{"compound": "Ca2MgIn2", "space_group": "C2/m", "method": "DFT-r2SCAN", "permittivity at 633 nm (ε1)": -9.7, "permittivity at 633 nm (ε2)": 15}
{"compound": "As3GaLa2Pd4", "space_group": "P-4m2, tetragonal", "method": "DFT-r2SCAN", "permittivity at 633 nm (ε1)": 0.10, "permittivity at 633 nm (ε2)": 12}
{"compound": "B4HfTi", "space_group": "Immm, orthorhombic", "method": "DFT-r2SCAN", "permittivity at 633 nm (ε1)": 1.2, "permittivity at 633 nm (ε2)": 22}
{"compound": "NiY2Zn5", "space_group": "Cmcm, orthorhombic", "method": "DFT-r2SCAN", "permittivity at 633 nm (ε1)": -11, "permittivity at 633 nm (ε2)": 15}
{"compound": "Co3O8Te", "space_group": "R-3m, rhombohedral", "method": "r2SCAN+U+rVV10", "permittivity at 633 nm (ε1)": 6.0, "permittivity at 633 nm (ε2)": 0.64}
{"compound": "Ir3Te2Se4", "space_group": "C2/m", "method": "DFT-r2SCAN", "permittivity at 633 nm (ε1)": 14, "permittivity at 633 nm (ε2)": 12}
{"compound": "B2GeNb4Sn", "space_group": "P-6m2, hexagonal", "method": "DFT-r2SCAN", "permittivity at 633 nm (ε1)": 7.7, "permittivity at 633 nm (ε2)": 15}
{"compound": "InTh2Zn2", "space_group": "Cmmm, orthorhombic", "method": "DFT-r2SCAN", "permittivity at 633 nm (ε1)": -11, "permittivity at 633 nm (ε2)": 34}